Computed values

When Ca on the Hf site complexed with La on the Hf site in m-HfO2 is calculated with HSE (remark: the host may rearrange around Ca_Hf–La_Hf(0); the host may rearrange around Ca_Hf(0)), the Eb (neutral defects, positive = bound) is 0.89 eV.
We ran r²SCAN on the tetragonal Si2WZr2(100) surface (space group P4/mbm, tetragonal) (outermost layer half a layer of W, subsurface Si) and found that its perpendicular relaxation of the outermost tungsten atoms away from the slab's central plane is -0.29 angstrom.
When Sn migration by the interstitial mechanism in InP (zinc-blende, charge +2) is calculated with RPA+ on HSE06's orbitals, the 3D migration barrier is 0.88 eV.
When rhombohedral CuO8Pt3 (space group R-3m, rhombohedral) is calculated with r2SCAN+rVV10, the cell volume per atom is 11.5 A^3/atom.
We ran r²SCAN on the tetragonal MgPt4Sn3Sr2(001) surface (space group P-4m2, tetragonal) (outermost layer half a layer of Sr, subsurface Sn and, on the other side, outermost layer half a layer of Sr, subsurface Pt) and found that its mean surface energy γ is 0.98 J/m^2 and its azimuthally averaged mean surface stress (tensile > 0) is 0.3 N/m.
When Sm on the Ba site in monoclinic Ba2O4Ti (4e site (0.03, -0.0, 0.3)) is calculated with HSE, the emission linewidth at 300 K for hole capture by the 0 charge state is 0.74 eV.
When the monoclinic C6H6CuN8O4(001) surface (space group P2_1/c, monoclinic) (outermost layer N (out of ON2), subsurface N, CH, ON (out of ON2) and N) is calculated with r2SCAN+rVV10, the energy of the lowest unoccupied surface state below the CBM is 1.23 eV and the mean of the two principal surface stresses (tension positive) is 0.0 N/m.
When Cr on C's site in Si2(CN2)N2 (space group Aea2) is calculated with r2SCAN with HSE06 band edges, the E(-/2-) - E_VBM is 4.21 eV, the E_CBM - E(-/2-) is 1.57 eV, the E(2-/3-) - E_VBM is 5.18 eV and the E_CBM - E(2-/3-) is 0.59 eV.
We ran r²SCAN on the (101) surface of TmRhGe (space group Pnma) (ending in Tm2Ge over Rh) and found that its mean of the two principal surface stresses (tension positive) is 0.7 N/m.
We ran r2SCAN with HSE06 band edges on Li on the Zn site in orthorhombic MgS2Zn (space group Pmc2_1, orthorhombic) and found that its FWHM at 300 K of the luminescence from electron capture by a centre of charge 0 is 0.46 eV.
We ran r2SCAN with HSE06 band edges on Cl on the O site in rhombohedral Al7GaO12 (space group R-3, rhombohedral) (18f site at (0.0, 0.16, 0.25)) and found that its emission linewidth at 300 K for hole capture by the 0 charge state is 0.88 eV.
We ran r2SCAN+rVV10 with HSE06 band edges on interstitial H in tetragonal Cu2MgSnTe4 (space group I-4, tetragonal) and found that its E(+/0) - E_VBM is 0.69 eV and its E_CBM - E(+/0) is 0.02 eV.
When the Al vacancy in normal spinel Al2MgO4 is calculated with r2SCAN with HSE06 band edges, the FWHM at 300 K of the luminescence from electron capture by a centre of charge -2 is 0.77 eV.
When Mg on the Li site in trigonal Li3Sb2Sm (space group P-3m1, trigonal) (2d site at (1/3, 2/3, 0.15), at the chemical potential limit minimizing the defect formation energy) is calculated with r2SCAN with HSE06 band edges, the formation energy (charge +1, Fermi level at VBM) is 0.15 eV and the formation energy (charge 0, Fermi level at VBM) is 0.22 eV.
When Li on Ca's site in Ca3Al2As4 (space group C2/c) (site 8f at 0.12 0.37 0.98) is calculated with HSE, the E(0/-) - E_VBM is 0.01 eV and the E_CBM - E(0/-) is 1.72 eV.
We ran r2SCAN+rVV10 on TlCdCl2F (space group P21/m) and found that its monolayer electron affinity is 2.95 eV, its monolayer thickness excluding van der Waals radii is 4.37 angstrom, its d_interlayer (bulk) is 6.49 angstrom and its closest interlayer contact distance is 3.42 angstrom.
When Ta on the Sr site in cubic perovskite O3SrTi is calculated with DD-RSH-CAM (remark: The perfect crystal gains by a distortion that a defect or a carrier set off in another calculation, so it is probably unstable at 0 K, and these numbers are for the undistorted form), the E(3+/2+) - E_VBM is 3.64 eV and the E_CBM - E(3+/2+) is 0.63 eV.
We ran r2SCAN+rVV10 on the rhombohedral BaHf4S8(0001) surface (space group R-3m, rhombohedral) (outermost layer half a layer of Ba, subsurface 4 S) and found that its mean of the two principal surface stresses (tension positive) is -0.2 N/m.
When a chemically disordered alloy of Cu2ZnGe0.25Sn0.75S4 (space group I-42m, tetragonal) is calculated with HSE, the calculated energy gap is 1.26 eV.
When tetragonal IrRhSi2Sr2 (space group P-4m2, tetragonal) is calculated with r2SCAN+rVV10, the exfoliation energy normalised by in-plane area is 54.4 meV/Å^2, the E_exf per atom is 151 meV atom⁻¹, the single-layer electronic density of states at the Fermi energy is 0.80 per eV per atom, the monolayer WF is 2.72 eV and the monolayer thickness excluding van der Waals radii is 5.25 angstrom.
When monoclinic BrCY (space group C2/m, monoclinic) is calculated with r2SCAN+rVV10, the lattice strain on going from bulk to free-standing monolayer is 0.0 %, the d_interlayer (bulk) is 9.81 angstrom and the closest interlayer contact distance is 3.86 angstrom.
We ran r2SCAN+rVV10 on trigonal NiPd2Te6 (space group P-31m, trigonal) and found that its monolayer electron affinity is 4.53 eV, its monolayer thickness excluding van der Waals radii is 2.75 angstrom, its lattice strain on going from bulk to free-standing monolayer is -2.3 %, its d_interlayer (bulk) is 5.19 angstrom and its closest interlayer contact distance is 3.35 angstrom.
We ran r2SCAN with HSE06 band edges on the Ba vacancy in hexagonal Ba4Nb2O9 (space group P6_3/m, hexagonal) (4f site at (1/3, 2/3, 0.14), at the chemical potential limit minimizing the defect formation energy) (remark: further charges may be stable) and found that its formation energy with the Fermi level at midgap is 0.67 eV.
We ran r2SCAN+rVV10 on the (100) surface of Ag2HgSiTe2Se2 (space group C2) (ending in Ag over Te) and found that its specific surface energy is 0.34 J/m^2.